Calculated properties

* BaPtAlSn₂ (space group Imm2), fixed BaPtInSn₂ cell: MACE-MPA-0 (machine-learned potential) (remark: without LO-TO splitting) highest zone-center phonon 166 cm-1
* MgPtPd₂ (space group P4/mmm), -2% biaxial strain parallel to (001): PET-OMat-S (machine-learned potential) (remark: without LO-TO splitting) highest zone-center phonon 262 cm-1
* ZrVPb (space group I4/mmm): GGA-PBEsol (remark: without LO-TO splitting) highest zone-center phonon 262 cm-1
* ordered InP₀.₂₅As₀.₇₅ (space group I-42m): GFN1-xTB (tight binding) (remark: without LO-TO splitting) highest zone-center phonon 324 cm-1
* Y₂B (space group R-3m): SOGGA (remark: without LO-TO splitting) highest zone-center phonon 443 cm-1
* Nb5Ga (space group Cmmm): GGA-PBEsol (remark: without LO-TO splitting) highest zone-center phonon 242 cm-1
* CuScCl4 (space group I-4), on the lattice of CuInCl4: GGA-PBEsol (remark: without LO-TO splitting) highest zone-center phonon 365 cm-1
* NaCl-type SnSb: GGA-PBEsol (remark: without LO-TO splitting) highest zone-center phonon 87 cm-1